Simulation summary

HSE06 predicts that triclinic Y₆NiI₁₀ [#2] has a computed least direct gap of 0.98 eV, a computed band gap with spin-orbit coupling of 0.87 eV and a computed least direct gap with spin-orbit coupling of 0.97 eV.
HSE06 predicts that monoclinic In₂PaCl₆ [#14] has a computed least direct gap of 3.29 eV.